| formula | symmetry | case | theory | remark | result |
|---|---|---|---|---|---|
| PbI2 | - | Bi substituting for Pb in a sheet, 1 in 12 | PET-OMat-S (machine-learned potential) | - | substitution energy 1.13 eV |
| NaLi2Sb | No. 186 | - | DFT (PBEsol) | - | density 2.919 g/cm³; mean distance to the nearest neighbour 2.854 Å; lattice constant a 4.806 Å; lattice constant c 9.022 Å; mean distance from Na to its 9 nearest neighbours 3.136 Å; mean distance from Li to its 9 nearest neighbours 3.051 Å |
| In3Al3SbP2As3 | No. 157 | substitutional tin impurity at the aluminum site, 1/9 substitution | DFT (PBE) | doubtful: it includes the strain energy of another functional's geometry | substitution energy 1.28 eV |
| Mg2CdZnO4 | No. 38 | - | r2SCAN meta-GGA | - | lowest optical phonon at the zone centre (negative if imaginary) 41.30 cm⁻¹ |